Simulation summary

Task: estimate the harmonic transition-state theory on r²SCAN+rVV10//rev-vdW-DF2 result for MoOCl4(ads) → MoOCl3(ads) + Cl(ads) on Mo(110) at a Si precoverage of 10.7 nm⁻² (1.12 nm² cell) (remark: the same calculation in rev-vdW-DF2 missed its lab check on clean surfaces' barriers; may be too fast, as any rise to the separated fragments isn't counted).
Answer: log10 of the reactive sticking probability at 300 °C 0.0

Task: estimate the harmonic transition-state theory on rev-vdW-DF2 result for CH3CH2OH(ads) → CH3CH2O(ads) + H(ads) on Ir(111) at a F precoverage of 11.6 nm⁻² (1.03 nm² cell) (remark: this method missed its lab check on clean surfaces' barriers; any barrier to entering the layer is left out).
Answer: log10 of the unblocked reaction probability per gas-surface encounter at 300 °C (no blocking by the layer) 0.0

Q: What does harmonic transition-state theory on r²SCAN+rVV10//rev-vdW-DF2 give for the reaction (CH3)2NNH2* → N(CH3)2* + NH2* on Ru(0001) precovered with 1.9 (EtCp) per nm² (1.59 nm² cell) (remark: the same calculation in rev-vdW-DF2 missed its lab check on clean surfaces' barriers; any barrier to entering the layer is left out; may be too fast, as any rise to the separated fragments isn't counted)?
A: The log10 of the unblocked reaction probability per gas-surface encounter at 300 °C (no blocking by the layer) is 0.0.

Q: What does harmonic transition-state theory on optB88-vdW//rev-vdW-DF2 give for HF* → F* + H* on F-precovered Rh(111) (13.9 F atoms/nm²) (1.01 nm² cell) (remark: the same calculation in rev-vdW-DF2 missed its lab check on clean surfaces' barriers)?
A: The log10 of the unblocked reaction probability per gas-surface encounter at 300 °C (no blocking by the layer) is -22.7.

Task: estimate the harmonic transition-state theory on RPBE//rev-vdW-DF2 result for dissociation of adsorbed TiBr4 into TiBr3* and Br* on Al-terminated Al3Ti(110) (remark: no saddle was found on the path).
Answer: log10 of the reactive sticking probability at 300 °C 0.0

Task: estimate the harmonic transition-state theory on r²SCAN+rVV10//rev-vdW-DF2 result for the reaction Cu(hfac)2* → Cu(CF3C(O)CC(CF3)O)(hfac)* + H* on Al-terminated θ-CuAl2(001) precovered with 21.9 Cu per nm² (1.83 nm² cell, hfac: hexafluoroacetylacetonate) (remark: the same calculation in rev-vdW-DF2 missed its lab check on clean surfaces' barriers; the surface itself rearranges; counts from the reactant's rearranged layer; the layer is metastable; may be too fast, as any rise to the separated fragments isn't counted).
Answer: log10 of the reactive sticking probability at 300 °C 0.0